{"formula": "non-crystalline HfO₂ layer over a non-crystalline InGa₃Zn₂O₈ underlayer", "case": "Hf atom (bonded to 6 O at 2.04 to 2.24 Å; 3.4 Å from the defect's centre; at the interface) at an O vacancy with added N (charge +3; spin moment 2 μB; 0.1 Å into the amorphous HfO2 from the interface) in a stack", "xc": "PBEsol ΔSCF on HSE06 geometries", "remark": "atoms' shifts narrowly missed their lab check; one small model of the interface; the mean of any spin-split line; includes a wider rearrangement of the stack; atoms move off their sites; the frozen core made Hf's shifts 21% too large in test molecules", "defect-induced shift in the Hf 4f binding energy of the same atom [eV]": 0.72}
{"formula": "non-crystalline HfO₂ layer over a non-crystalline SiO₂ underlayer", "case": "Hf atom (bonded to 5 O at 1.93 to 2.19 Å and 1 H at 2.32 Å; bonded to the added H; 1.4 Å into the amorphous HfO2 from the interface) at an O vacancy with added H (charge +1; at the interface) in a stack", "xc": "PBEsol ΔSCF on HSE06 geometries", "remark": "atoms' shifts narrowly missed their lab check; one small model of the interface; the frozen core made Hf's shifts 21% too large in test molecules", "hafnium 4f binding energy minus its average over the interior of the amorphous HfO₂ lacking the defect [eV]": 0.22, "Hf 4f initial-state shift with respect to the average binding energy in the interior of the amorphous HfO₂ without the defect [eV]": 0.07, "final-state shift ΔEFS(Hf 4f) vs. the mean line inside a-HfO₂ without the defect [eV]": 0.15}
{"formula": "1L WS₂ covered by amorphous HfO₂", "case": "Hf atom (bonded to 7 O at 2.03 to 2.26 Å; 2.7 Å from the defect's centre; 4.8 Å into the amorphous HfO2 from the interface) at interstitial H (charge +1; 5.8 Å into the amorphous HfO2 from the interface) in a stack", "xc": "r2SCAN ΔSCF on HSE06+D3(BJ) geometries", "remark": "atoms' shifts narrowly missed their lab check; one small model of the interface; the frozen core made Hf's shifts 21% too large in test molecules", "defect-induced shift in the Hf 4f binding energy of the same atom [eV]": 0.38}
{"formula": "cubic Y2O3", "sg": "Ia-3", "case": "Hf on Y's site, charge -1, on the Y site with 6 O at 2.25 to 2.33 Å, atom: Hf with 6 O at 2.08 to 2.76 Å, part of the defect", "xc": "r2SCAN ΔSCF", "remark": "such values missed their lab check, which had only other elements; the frozen core may make Hf's shifts 10 to 20% too large", "Hf 4f binding energy minus that of hafnium substituting for yttrium in charge state +1 [eV]": -1.65, "initial-state contribution to the Hf 4f core-level shift relative to substitutional Hf on the Y site in charge state +1 [eV]": -1.04, "final-state component of the Hf 4f CLS (vs. Hf_Y with q = +1) [eV]": -0.61}
{"formula": "m-zirconium oxide", "case": "Mg dopant on a Zr site complexed with a Hf dopant on a Zr site, charge 0, atom: Hf with 7 O at 2.05 to 2.26 Å, part of the defect", "xc": "HSE06 ΔSCF on r2SCAN geometries", "remark": "such values missed their lab check, which had only other elements; the frozen core may make Hf's shifts 10 to 20% too large", "Hf 4f binding energy minus that of hafnium substituting for zirconium in charge state 0 [eV]": -0.15}
{"formula": "O-enriched TiN(001)/monoclinic HfO₂(010)/TiN(001) heterostructure (O excess of 3.7 nm⁻²)", "case": "Hf atom (bonded to 5 O at 1.94 to 2.25 Å and 1 H at 2.21 Å; bonded to the added H; 3.0 Å into the monoclinic HfO2(010) from the electrode's outer plane) at H on O's site (2.0 Å into the monoclinic HfO2(010) from the electrode's outer plane) in a stack", "xc": "LAK ΔSCF on r2SCAN geometries", "remark": "atoms' shifts narrowly missed their lab check; one small model of the interface; a final state screened by an electron from the metal, up to 1 eV under the poorly screened one; the shift's zero is unsure by a few tenths of an eV; the frozen core made Hf's shifts 21% too large in test molecules", "Hf 4f XPS chemical shift relative to the average binding energy 3–5.5 Å from the metal electrode in defect-free monoclinic HfO₂(010) [eV]": -0.19}
{"formula": "monoclinic hafnium dioxide", "case": "S dopant on an O site complexed with a Nb dopant on a Hf site, charge +1, on the O site with 3 Hf at 2.04 to 2.14 Å, atom: Hf with 6 O at 2.03 to 2.25 Å and 1 S at 2.57 Å, 2.6 Å from the defect", "xc": "HSE06 ΔSCF on r2SCAN geometries", "remark": "such values missed their lab check, which had only other elements; the frozen core may make Hf's shifts 10 to 20% too large", "ΔEB(Hf 4f) relative to the perfect crystal [eV]": 0.15}
{"formula": "amorphous HfO2 on amorphous InGaZnO4", "case": "Hf atom (bonded to 8 O at 2.09 to 2.75 Å; 1.8 Å from the defect's centre; 1.2 Å into the amorphous HfO2 from the interface) at an O vacancy (charge +2; 1.9 Å into the amorphous HfO2 from the interface) in a stack", "xc": "r2SCAN ΔSCF on HSE06 geometries", "remark": "atoms' shifts narrowly missed their lab check; one small model of the interface; includes a wider rearrangement of the stack; atoms move off their sites; the defect has rebonded away from its first site; the frozen core made Hf's shifts 21% too large in test molecules", "defect-induced shift in the Hf 4f binding energy of the same atom [eV]": 0.65}
{"formula": "non-crystalline Hf₀.₅Zr₀.₅O₂ layer over a non-crystalline SiO₂ underlayer", "case": "Hf atom (bonded to 6 O at 1.96 to 2.62 Å; 4.6 Å from the defect's centre; 1.7 Å into the amorphous Hf0.5Zr0.5O2 from the interface) at interstitial H (charge +1; 1.7 Å into the amorphous SiO2 from the interface) in a stack", "xc": "r2SCAN ΔSCF on HSE06 geometries", "remark": "atoms' shifts narrowly missed their lab check; one small model of the interface; the frozen core made Hf's shifts 21% too large in test molecules", "defect-induced shift in the Hf 4f binding energy of the same atom [eV]": 0.30}
{"formula": "non-crystalline HfO₂ layer over a non-crystalline In₃GaZn₂O₈ underlayer", "case": "Hf atom (bonded to 6 O at 2.04 to 2.20 Å; 2.4 Å from the defect's centre; 1.3 Å into the amorphous HfO2 from the interface) at an O vacancy (charge 0; 0.7 Å into the amorphous In3GaZn2O8 from the interface) in a stack", "xc": "HSE06 ΔSCF", "remark": "atoms' shifts narrowly missed their lab check; one small model of the interface; the frozen core made Hf's shifts 21% too large in test molecules", "defect-induced shift in the Hf 4f binding energy of the same atom [eV]": -0.08}
{"formula": "orthorhombic Hf₀.₅Zr₀.₅O₂ capacitor with TiN(111) electrodes and an excess of 5.6 oxygen atoms per nm²", "case": "Hf atom (bonded to 6 O at 2.05 to 2.40 Å and 1 N at 2.09 Å; 2.1 Å from the defect's centre; 2.8 Å into the orthorhombic Hf0.5Zr0.5O2 from the electrode's outer plane that the polarization points towards) at an O vacancy (1.5 Å outside the electrode's outer plane that the polarization points towards) in a stack", "xc": "LAK ΔSCF on r2SCAN geometries", "remark": "atoms' shifts narrowly missed their lab check; one small model of the interface; the oxide has a head-to-head domain wall; includes a wider rearrangement of the stack; atoms move off their sites; without the defect, a final state screened by an electron from the metal, up to 1 eV under the poorly screened one; a final state screened by an electron from the metal, up to 1 eV under the poorly screened one; the frozen core made Hf's shifts 21% too large in test molecules", "defect-induced shift in the Hf 4f binding energy of the same atom [eV]": -0.52}